First-principles data

At the r²SCAN with semicore states level, an O atom (bonded to 3 In and 1 Zn at 2.10 to 2.20 Å) in amorphous In-Ga-Zn oxide (In:Ga:Zn = 1:2:1) (defect-free, quenched sample 3) (remark: such values missed their lab check; a learned potential made the glass) shows a ¹⁷O quadrupole coupling constant (C_Q) of -2.93 MHz.